Relaxed structures from a DFT study of Sn on C's site next to interstitial C in C (Fd-3m)

They can include metastable forms, forms that only their symmetry keeps from distorting, and reference structures, such as a clean host or a free molecule. Many lattices were held, and may come from another functional. Learned potentials proposed many of the starting structures, and made any amorphous part.

A supercell with the defect (216 C and 1 Sn atoms, charge -2), relaxed in r2SCAN:
217
Lattice="0 0 10.6793 0 -10.6793 0 10.6793 0 0" pbc="T T T"
C 4.204 -6.893 0.241
C 2.096 -4.752 0.316
C 4.004 -10.255 0.424
C 7.588 -10.254 0.435
C 0.436 -10.237 0.441
C 5.833 -8.566 0.386
C 2.224 -8.475 0.444
C 9.342 -8.459 0.441
C 7.555 -6.685 0.449
C 9.334 -4.896 0.448
C 0.414 -3.087 0.448
C 7.571 -3.107 0.448
C 4.009 -3.033 0.406
C 2.214 -1.318 0.433
C 5.8 -1.315 0.43
C 9.342 -1.332 0.444
C 0.438 -6.676 0.452
C 5.774 -4.889 0.464
C 4.974 -7.744 1.228
C 3.103 -9.386 1.323
C 6.709 -9.394 1.315
C 10.212 -9.365 1.335
C 8.453 -7.575 1.335
C 10.225 -5.787 1.338
C 1.298 -3.96 1.319
C 8.442 -4.008 1.343
C 4.942 -3.793 1.311
C 3.103 -2.181 1.323
C 6.72 -2.165 1.332
C 10.216 -2.212 1.332
C 1.319 -0.446 1.33
C 4.9 -0.443 1.324
C 8.471 -0.442 1.331
C 1.281 -7.622 1.362
C 6.629 -5.809 1.375
Sn 3.295 -5.798 1.514
C 2.204 -10.254 2.224
C 5.797 -10.251 2.218
C 9.346 -10.247 2.224
C 0.396 -8.502 2.224
C 3.986 -8.54 2.205
C 7.596 -8.503 2.223
C 5.811 -6.911 2.166
C 9.331 -6.678 2.228
C 0.435 -4.901 2.227
C 9.343 -3.11 2.229
C 2.186 -3.032 2.228
C 5.86 -2.992 2.215
C 0.423 -1.321 2.228
C 4.006 -1.31 2.226
C 7.597 -1.305 2.223
C 7.541 -4.889 2.253
C 2.022 -6.893 2.423
C 4.153 -4.327 2.375
C 4.756 -6.385 2.972
C 1.293 -9.393 3.127
C 4.893 -9.38 3.113
C 8.469 -9.365 3.114
C 6.708 -7.651 3.097
C 10.21 -7.573 3.123
C 8.44 -5.783 3.118
C 10.231 -4.006 3.117
C 6.747 -3.899 3.149
C 1.305 -2.189 3.115
C 4.913 -2.154 3.133
C 8.485 -2.192 3.124
C 3.104 -0.443 3.12
C 6.692 -0.436 3.119
C 10.226 -0.444 3.119
C 3.009 -7.742 3.194
C 1.28 -5.819 3.167
C 4.959 -5.096 3.185
C 3.09 -3.793 3.162
C 0.42 -10.251 4.011
C 3.998 -10.251 4.017
C 7.577 -10.238 4.009
C 5.792 -8.505 4.012
C 9.332 -8.458 4.008
C 3.948 -6.909 4.03
C 0.399 -6.677 4.048
C 7.54 -6.671 3.986
C 2.245 -4.889 3.993
C 9.336 -4.892 4.01
C 0.445 -3.113 4.004
C 7.619 -3.046 4.014
C 2.21 -1.314 4.019
C 5.8 -1.301 4.02
C 9.359 -1.324 4.008
C 2.168 -8.566 4.053
C 5.881 -4.665 4.104
C 3.995 -2.992 4.08
C 3.157 -5.807 4.848
C 3.095 -9.393 4.929
C 6.68 -9.363 4.9
C 10.223 -9.345 4.9
C 4.877 -7.65 4.927
C 1.314 -7.587 4.913
C 8.436 -7.559 4.891
C 10.21 -5.787 4.915
C 6.659 -5.742 4.879
C 1.345 -4.007 4.893
C 8.463 -3.985 4.899
C 3.112 -2.165 4.94
C 6.693 -2.187 4.913
C 10.239 -2.225 4.899
C 1.32 -0.445 4.907
C 4.898 -0.436 4.912
C 8.464 -0.441 4.901
C 4.928 -3.897 4.969
C 2.215 -10.254 5.807
C 5.79 -10.238 5.797
C 9.344 -10.231 5.788
C 0.431 -8.46 5.796
C 4.004 -8.502 5.815
C 7.56 -8.453 5.779
C 2.229 -6.685 5.774
C 5.766 -6.672 5.76
C 9.327 -6.67 5.79
C 0.445 -4.895 5.785
C 4.033 -4.888 5.761
C 7.564 -4.884 5.784
C 2.228 -3.107 5.79
C 9.352 -3.112 5.789
C 5.795 -3.044 5.839
C 0.443 -1.339 5.789
C 4.003 -1.305 5.816
C 7.576 -1.32 5.795
C 4.893 -9.365 6.689
C 1.327 -9.348 6.681
C 8.454 -9.341 6.674
C 3.115 -7.575 6.672
C 6.671 -7.559 6.656
C 10.225 -7.565 6.677
C 1.339 -5.79 6.666
C 4.898 -5.783 6.66
C 8.449 -5.777 6.669
C 3.123 -4.008 6.663
C 6.679 -3.985 6.684
C 10.236 -4.003 6.675
C 1.333 -2.226 6.677
C 4.903 -2.191 6.706
C 8.46 -2.221 6.68
C 3.111 -0.442 6.691
C 6.681 -0.441 6.684
C 10.233 -0.445 6.678
C 7.571 -6.67 7.547
C 0.442 -10.235 7.567
C 4.005 -10.247 7.565
C 7.569 -10.231 7.563
C 2.222 -8.459 7.561
C 5.788 -8.457 7.551
C 9.344 -8.453 7.564
C 0.442 -6.675 7.559
C 4.008 -6.678 7.551
C 2.229 -4.896 7.553
C 5.791 -4.892 7.555
C 9.338 -4.894 7.558
C 0.444 -3.115 7.562
C 4.01 -3.11 7.562
C 7.57 -3.112 7.571
C 2.224 -1.332 7.562
C 5.788 -1.324 7.579
C 9.347 -1.334 7.566
C 3.115 -9.365 8.431
C 6.68 -9.345 8.443
C 4.903 -7.573 8.43
C 8.457 -7.565 8.445
C 3.118 -5.787 8.445
C 6.696 -5.787 8.429
C 10.22 -5.782 8.44
C 1.333 -4.003 8.442
C 3.112 -2.212 8.436
C 4.899 -0.444 8.446
C 10.234 -9.344 8.454
C 1.335 -7.564 8.453
C 4.897 -4.006 8.452
C 8.456 -4.003 8.456
C 6.679 -2.224 8.459
C 10.235 -2.225 8.454
C 1.331 -0.446 8.453
C 8.458 -0.445 8.453
C 5.792 -10.252 9.319
C 2.222 -10.237 9.335
C 9.348 -10.235 9.341
C 0.445 -8.453 9.344
C 4.004 -8.502 9.294
C 7.577 -8.46 9.33
C 2.232 -6.676 9.337
C 5.828 -6.677 9.298
C 9.34 -6.675 9.341
C 0.42 -4.9 9.319
C 4.007 -4.901 9.334
C 7.566 -4.895 9.344
C 2.229 -3.087 9.313
C 5.784 -3.113 9.344
C 9.343 -3.115 9.343
C 0.442 -1.333 9.341
C 4.008 -1.321 9.322
C 7.57 -1.339 9.342
C 4.907 -9.394 10.191
C 1.332 -9.349 10.231
C 8.462 -9.348 10.226
C 3.142 -7.622 10.18
C 6.693 -7.588 10.213
C 10.233 -7.564 10.234
C 1.31 -5.763 10.209
C 4.947 -5.82 10.179
C 8.446 -5.79 10.238
C 3.099 -3.96 10.197
C 6.674 -4.007 10.244
C 10.222 -4.003 10.232
C 1.328 -2.215 10.227
C 4.894 -2.189 10.205
C 8.458 -2.226 10.232
C 3.11 -0.446 10.218
C 6.687 -0.445 10.219
C 10.233 -0.446 10.23
